Simulation summary

With RPBE//rev-vdW-DF2, we obtain for HCO adsorbed on the Mo(110) surface precovered with 5.3 × 10^14 Cl atoms/cm² (slab cell with a surface area of 1.12 nm²) (remark: the same calculation in rev-vdW-DF2 missed its lab check on clean surfaces; the layer rearranges into a higher form than its reference, and a lower one may exist) a formation energy relative to CH4(g), H2O(g) and H2(g) of 1.58 eV and a shift in adsorption energy vs. the clean surface (positive if weaker) of 0.62 eV.

Calculations on Ru(cyclo[C(CHCH3)CHCHCHCHCH]) adsorbed on Ru(10-11) with RPBE//rev-vdW-DF2 (remark: the same calculation in rev-vdW-DF2 missed its lab check) yield an energy of formation from Ru(s), CH4(g) and H2(g) of 8.75 eV.